Q: What does rigid-ion Morse (force field) give for rutile GeO2 (P42/mnm) (+1.5% biaxial strain in the (001) plane, other dimensions held)?
A: The energy relative to the unstrained cell is 7.653 meV/atom and the mean in-plane stress, positive in tension is 8.272 GPa.